crystal  space group  functional  remark  result
tetragonal Ba2ScLiO4  P4/mmm  LDA  -  hole mass (harmonic mean over directions) 0.895 m_e; shear modulus (Hill average) 27.17 GPa; Young's modulus (Hill average) 73.86 GPa; elastic constant C11 199.3 GPa; elastic constant C12 51.03 GPa
triclinic Rb3LuBr4Cl2  P-1  PBEsol  doubtful  hole mass (harmonic mean over directions) 4.241 m_e
monoclinic BaPdTe2O6  C2/c  vdW-DF3-opt2  -  hole mass (harmonic mean over directions) 1.730 m_e
orthorhombic Fr2Cs6Te3Se  Fmm2  PBEsol  doubtful  hole mass (harmonic mean over directions) 1.631 m_e
K2ThPbSeS3  Pm  r2SCAN  -  hole mass (harmonic mean over directions) 0.683 m_e
trigonal Hg2PbSSe2  P3m1  r2SCAN  doubtful: the gap is so narrow that the bands may be inverted  hole mass (harmonic mean over directions) 0.172 m_e
rhombohedral BaSnTe2  R-3m  PBEsol  -  hole mass (harmonic mean over directions) 0.311 m_e; shear modulus (Hill average) 20.06 GPa; Young's modulus (Hill average) 51.18 GPa; elastic constant C11 61.33 GPa; elastic constant C12 17.42 GPa
KSeO2Cl  P21/m  LDA  doubtful  hole mass (harmonic mean over directions) 0.764 m_e